First-principles data

Pt2SnSb3 (space group Pm), neutral platinum monovacancy (V_Pt) (next to 4 Sb and 2 Sn), 24-atom supercell, elemental reference states | GGA-PBEsol | defect formation enthalpy ΔHf: 2.74 eV
NbRuRhAl (space group P4mm), (110) surface, 8.5 Å film | r2SCAN+SOC (remark: doubtful: it includes the strain energy of another functional's geometry) | specific surface energy: 2.19 J m-2
MgLaZn2In (space group I-4m2), germanium at the indium position (Ge_In), site fraction 1/5 | r2SCAN+SOC | substitution energy E_sub: 0.00 eV
Hf3Se4Te2 (space group C2/m) | HSE06+D3 | average layer spacing d_avg: 6.558 angstrom